r2SCAN+rVV10 gives wurtzite Al0.67Sc0.33N with 16.7% La on the cation sublattice ((0001) film, equibiaxial strain -3%, one SQS realization, cell contents Al24Sc16La8N48) an ECN(Al) of 4.0, a mean bond length around Al of 1.911 Å, an ECN(Sc) of 4.0, a mean bond length around Sc of 2.090 Å, an ECN(La) of 4.0 and a mean bond length around La of 2.348 Å.

r2SCAN+rVV10 gives wurtzite Al0.75Sc0.25N co-doped with Mg (8.33% of cation sites) and Si (8.33% of cation sites) (fully relaxed, single Al28Sc12Si4Mg4N48 SQS) an ECN(Al) of 3.9, a mean bond length around Al of 1.897 Å, an ECN(Si) of 3.9, a mean bond length around Si of 1.778 Å, an ECN(Sc) of 4.0 and a mean bond length around Sc of 2.077 Å.